Q: What does transition-state theory on r²SCAN+rVV10 give for the reaction O-H* + Zr(NMe2)4 → O-Zr(NMe2)3* + HNMe2 (Zr(NMe2)4 = tetrakis(dimethylamido)zirconium) at a full inhibitor layer of (dimethylamino)trimethylsilane (bound by SiMe3(NMe2) + H* → SiC3H9* + C2H7N; 2.8 per nm²), less one molecule per cell, on amorphous SiO2 with 4.1 OH/nm² (1.45 nm² cell, gas at 10 Pa) (remark: not checked against measurements; from a constrained structure, not a true saddle; one patch of a glass that a learned potential made; the slab has a lower form; with estimated vibrations)?
A: The lg(r_net / s⁻¹) per site, competing pathways excluded, T = 150 °C is 0.4, the lg(r_net / s⁻¹) per site, competing pathways excluded, T = 250 °C is -0.7 and the lg(r_net / s⁻¹) per site, competing pathways excluded, T = 350 °C is -1.4.